{"formula": "rutile SnO2(110) hydroxylated to 4.7 terminal OH and 4.7 bridging OH per nm²", "case": "Sn atom (in C4H12N2Sn; bonded to 2 N, and to 2 O of the surface) of the adsorbed product of the step O-H* + O-Sn(NMe2)3* → (O)2Sn(NMe2)2* + HNMe2 (earlier: Sn(NMe2)4 binds at O-H and loses NMe2 as HNMe2), adsorption density 0.78 nm⁻²", "xc": "PBEsol ΔSCF on r²SCAN+rVV10 geometries", "remark": "not checked against measurements; the product may have lower forms", "core-level Sn 3d5/2 binding-energy shift relative to Sn bonded to 4 N in gaseous Sn(NMe2)4 [eV]": 0.65}